{"formula": "TiSi₂", "sg": "Cmcm, No. 63", "case": "Niᵢ migration, axes a < c < b", "xc": "r2SCAN", "net atomic charge of Ni from Bader analysis, lowest-energy state [e]": -1.84, "Ni magnetic moment in the lowest-energy configuration [μ_B]": 0, "ground-state relaxation volume [Å^3]": 13.8, "closest Ni-Si contact in the lowest-energy structure [angstrom]": 2.12}
{"formula": "extra Ni atom in organosilicate glass (SiCOH) with one methyl group to each Si", "case": "total cell charge 0, mean over cells of the lowest-energy site", "xc": "r2SCAN", "remark": "the glass is a bond-switching model", "Bader charge on the Ni atom [e]": 0.13, "total magnetic moment [μ_B]": 0.0}
{"formula": "single Ni interstitial in amorphous SiO₂ containing one OH group for every six Si atoms", "case": "total cell charge +1, mean over cells of the lowest-energy site", "xc": "r2SCAN", "remark": "the glass is a bond-switching model", "Bader charge on the Ni atom [e]": 0.77, "total magnetic moment [μ_B]": 1}
{"formula": "amorphous MgSiO₃ with one added Ni atom", "case": "charge state q = 0, arithmetic mean over cells", "xc": "r2SCAN", "remark": "a learned potential made the glass", "Bader charge of Ni at the transition state of migration [e]": 0.11, "transition-state total magnetic moment for migration [μ_B]": 0.0, "dNN(Ni) at the migration transition state [angstrom]": 1.89, "network deformation energy of the glass in the activated state of the diffusion hop [eV]": 0.29}